Task: estimate the DFT-r2SCAN result for Li3Sr2IrO6 in P-1.
Answer: magnitude of m_s(Ir) with SOC 0.80 Bohr magnetons

Q: What does DFT-r2SCAN give for the iron iridium germanide FeIr2Ge4 in C2/m?
A: The 46 component of the elastic stiffness tensor in Voigt notation is -0.9 GPa.

Task: estimate the r²SCAN+rVV10 result for Y6PdTe2 in Pnma.
Answer: mean Bader effective charge Q_B of Y 1.01 e, mean Bader effective charge Q_B of Pd -2.73 e and mean Bader effective charge Q_B of Te -1.66 e

Q: What does r²SCAN+rVV10 give for C14H9Cl2NO5 in P-1?
A: The hole eff. mass (13° from [101]) is 3.1 m0, the hole effective mass at 21° from the normal to the bc plane is 8.2 m0 and the hole effective mass at 14° from the normal to the ac plane is 31 m0.

Task: estimate the DFT-r2SCAN result for LaY2Pd in Pnma.
Answer: mean Bader basin volume V_Bader of La 30.5 Å³, mean Bader basin volume V_Bader of Y 26.2 Å³ and mean Bader basin volume V_Bader of Pd 36.7 Å³

Q: What does DFT-r2SCAN give for the Mn-Ni-Pt compound Mn3NiPt4 in I4/mmm?
A: The mean Bader effective charge Q_B of Mn is 0.97 e, the mean Bader effective charge Q_B of Ni is 0.33 e and the mean Bader effective charge Q_B of Pt is -0.81 e.

Task: estimate the r²SCAN+rVV10 result for the barium oxide BaO in Pm-3n.
Answer: electron effective mass for density of states calculations 0.54 m0, effective density of states in the conduction band at 300 K 1e+19 per cm³, spacing of the two lowest CBs 0.80 eV, effective mass (holes) 1.3 m0, hole DOS mass m_dh 1.2 m0 and valence-band effective DOS at 300 K 3.5e+19 per cm³

Task: estimate the DFT-r2SCAN result for the lanthanum fluoride LaF3 in P6_3cm.
Answer: energy separation between the two highest valence bands 0.02 eV

Q: What does DFT-r2SCAN give for the calcium lanthanum hafnium phosphide CaLa2HfP4 in P2/m?
A: The V_zz at the Ca nucleus is 0.28 ×10²¹ V/m², the EFG asymmetry parameter η at the Ca site is 0.87, the magnitude of e²qQ/h at the Ca site is 0.276 MHz, the max. NQR freq. (Ca) is 0.054 MHz, the V_zz at the Hf nucleus is -10.3 ×10²¹ V/m² and the EFG asymmetry parameter η at the Hf site is 0.07.

Task: estimate the r²SCAN+rVV10 shifted to the HSE06 gap result for the potassium samarium protactinium selenide K2Sm2PaSe6 in C2/m.
Answer: static refractive index n(0) 2.20, electronic contribution to the dielectric constant 4.86, refractive index at a wavelength of 589 nm 2.44, Δn(λ → ∞) 0.191, double refraction for 589 nm light 0.406 and direct optical absorption onset E_onset at 1 μm⁻¹ 2.08 eV

Q: What does DFT-r2SCAN give for SrCaH2Cl2 in P4mm?
A: The V_zz at the Sr nucleus is 0.55 ×10²¹ V/m², the EFG asymmetry parameter η at the Sr site is 0.00, the magnitude of e²qQ/h at the Sr site is 4.09 MHz, the max. NQR freq. (Sr) is 0.682 MHz, the V_zz at the Ca nucleus is 0.74 ×10²¹ V/m² and the EFG asymmetry parameter η at the Ca site is 0.00.

Task: estimate the DFT-r2SCAN result for the La-Y-Sc-Mg compound LaYScMg in F-43m.
Answer: volume 29.7 Å³/atom

Task: estimate the DFT-r2SCAN result for the Lu-Cu-Al compound LuCu3Al2 in Cmmm.
Answer: ρλ figure of merit along the worst transport axis 12.1 ×10⁻¹⁶ Ω m²

Task: estimate the r²SCAN+rVV10 result for the Sr-Ca-Rh compound Sr3CaRh in C222_1.
Answer: bare plasma frequency ω_pl 2.61 eV, √⟨v_F²⟩ 4.12 ×10⁵ m/s, resistivity–mean free path product (ρλ) 30.6 ×10⁻¹⁶ Ω m², smallest intraband plasma frequency 2.54 eV, max. plasma freq. 2.65 eV and resistivity × MFP along the best axis 29.7 ×10⁻¹⁶ Ω m²

Q: What does DFT-r2SCAN give for HfNbGe2Sb2 in P4mm?
A: The formation energy from the elements is -0.45 eV per atom.

Q: What does DFT-r2SCAN give for the Y-Pd-Ag compound Y2PdAg3 in Pmm2?
A: The formation energy from the elements is -0.40 eV per atom.